DFT results

Q: What does r2SCAN give for orthorhombic Sc₇Ag₂Te₂ (space group Imm2, no. 44)?
A: The shortest Sc–Ag distance is 2.73 Å and the shortest Sc–Te distance is 2.93 Å.